{"compound": "Sr2CoAuO", "space_group": "P4/mmm", "method": "DFT (PBEsol)", "density of states within about 0.2 eV of the Fermi level [states/eV per atom]": 0.462, "spin polarisation near the Fermi level [%]": -23.88, "shear modulus (Hill average) [GPa]": 37.41, "Young's modulus (Hill average) [GPa]": 95.46, "elastic constant C11 [GPa]": 115.5, "elastic constant C12 [GPa]": 27.51}
{"compound": "SrHfAu2", "space_group": "P4/mmm", "system": "in the SrHfPd2 lattice", "method": "HISS", "remark": "without LO-TO splitting", "top optical phonon [cm⁻¹]": 149}